DFT results

Pd_i in amorphous Ta36Si14N50, relaxed from the largest voids, mean over sites | RPBE on r2SCAN geometries (remark: the same calculation in r2SCAN missed its lab check; a learned potential made the glass; the glass settled further at some sites; single hops understate the barrier to diffusion) | minimum migration energy for one hop 1.14 eV | saddle-point solution energy of the lowest-barrier hop vs. bulk Pd 1.70 eV
the first transition state in the aqueous cleavage of the Mo-O bond of MoO2(OH)-OMoO2OH (a cluster model of MoO3) by HF2⁻ with NH4⁺, 3 further explicit waters, etchant at 1 mol/L, its parts already together, a path on which the metal first binds the new group; at this point: Mo-F forms and H transfer | B3LYP-D4/C-PCM | interatomic distance r(Mo-O) for the bond to the departing group 1.877 Å | magnitude of the imaginary frequency ν‡ 63 1/cm | forming Mo–F bond distance 2.667 Å | ∠(incoming group···central atom–leaving group) 73 °
bare (0001) face of ruthenium, reaction Ru(EtCp)2 → C14H17Ru* + H* (by C-H scission; Ru(EtCp)2 = bis(ethylcyclopentadienyl)ruthenium) at a full inhibitor layer of 1,2,4-triazole (bound by triazole → C2H3N3*; 3.8 per nm²), 1.57 nm² cell | r2SCAN+rVV10 (remark: an unconfirmed saddle; the inhibitors move aside, over an unknown barrier) | net Bader charge of the reacting Ru atom at the TS 0.15 e | net Bader charge of the reacting C atom at the TS -0.20 e | net Bader charge of the reacting H atom at the TS -0.09 e
Ir-site W in amorphous Ir45Ta55, mean over sites | RPBE on r2SCAN geometries (remark: the same calculation in r2SCAN missed its lab check; a learned potential made the glass; only 2 sites gave a value; sites were chosen for an easy hop of the host's atom) | relative activation energy for vacancy hopping vs Ir (barrier difference less binding) 0.10 eV
wurtzite AlN with Er on 4.17% of the cation sites, stress-free, one quasi-random Al46Er2N48 cell | DFT (LDA) (remark: the same calculation in r2SCAN+rVV10 missed its lab check) | high-frequency dielectric constant perpendicular to the c axis 4.60 | optical dielectric constant along the c-axis 4.81
OOH/Rh(111) adsorption system | r2SCAN+rVV10//rev-vdW-DF2 (remark: the same calculation in rev-vdW-DF2 missed its lab check; a bond is so stretched that an adsorbate may be little more than its pieces; some starts fell apart, so it may be short-lived; the slab's lower magnetic state isn't used) | energy of formation from H2O(g) and H2(g) 3.22 eV
dissociation of adsorbed WOF3 into WOF2* and F* on Si-terminated t-WSi2(112) (tetragonal) | r2SCAN+rVV10//rev-vdW-DF2 (remark: this method puts whole depositions too far uphill) | reaction energy at infinite separation of the adsorbed species -0.62 eV
0.25 ML O(fcc)/Ir(111)-(2×2), C atom (bonded to 3 H and Si; C-Si 1.86 Å; one of 3 alike) of intact adsorbed SiMe4, coverage 0.98 per nm² | RPBE ΔSCF on r2SCAN+rVV10 geometries (remark: its lab check passed, but had no case like this; the hole is probably overscreened in this small cell) | C 1s BE (vs. EF, one-point calibration to experiment) 283.69 eV
amorphous HfO2 with 6.7×10¹⁴ OH/cm², tetrakis(tert-butoxo)hafnium adsorbed, 2.39 nm² cell | r2SCAN+rVV10 (remark: one patch of a glass that a learned potential made) | change in the cell's dipole moment on adsorption (positive if its positive end points outward) 0.34 e Å | ZPVE contribution to the adsorption energy 0.18 eV | harmonic adsorption entropy at 250 °C and 1 bar -336 J/(mol K)
the gas-phase abstraction GeCl4 + SiCl3 → GeCl3 + SiCl4 | PW6B95-D3(BJ)//ωB97X-D3(BJ) (remark: the same calculation in ωB97M-V missed its lab check on activation energies) | ΔH‡(298 K) relative to separated reactants on the doublet surface 14.7 kJ/mol
glassy InGaZnO4, O atom (bonded to 1 In, 1 Ga and 1 Zn; 2.84 Å from the defect) at an O vacancy (charge 0; the missing O was bonded to 1 In, 2 Ga and 1 Zn; nearest metals Ga at 1.5 Å, Ga at 1.7 Å, Zn at 2.2 Å, In at 2.4 Å and Ga at 3.5 Å) | LAK on r2SCAN geometries (remark: such values missed their lab check; a learned potential made the glass) | oxygen-17 quadrupolar coupling C_Q 5.13 MHz
dissociation of adsorbed BBB into adsorbed B2 and B on the Al/Ir-terminated IrAl(110) surface | RPBE//rev-vdW-DF2 (remark: not checked against measurements) | reaction energy at infinite separation of the adsorbed species 0.35 eV